Calculated properties

Compound, Symmetry, Case, Theory, Zero-phonon line (ZPL) for hole capture at q = 0 [eV], Structural relaxation energy after a defect of charge 0 captures a hole [eV], Vertical emission energy for radiative hole capture by the 0 state [eV], Luminescence band width at 300 K for capture of a hole by the defect with charge 0 [eV]
CuAl3As2Se2, P-4m2, Fe on Cu's site, r2SCAN with HSE06 band edges, 1.26, 0.09, 1.17, 0.16